## pristine W(110), reaction RuCp2 → Ru(C5H5)* + C5H5* (RuCp2 = bis(cyclopentadienyl)ruthenium), 1.13 nm² surface unit cell
rev-vdW-DF2//r²SCAN+rVV10 results
remark: r2SCAN+rVV10 missed its lab check on barriers; a higher saddle may lie on the way; crowded by its periodic images
TS energy relative to separated reactants: -3.12 eV
largest barrier from a minimum on the path itself: 0.54 eV

## amorphous HfO₂ with 6.7 OH per 100 Å² of surface, reaction O-H* + MoCl5 → O-MoCl4* + HCl, 1.19 nm² surface unit cell
ωB97M-V//r²SCAN+rVV10 results
remark: r2SCAN+rVV10 missed its lab check on barriers; one patch of a glass that a learned potential made; the saddle may be that of another motion
TS energy relative to separated reactants: -2.24 eV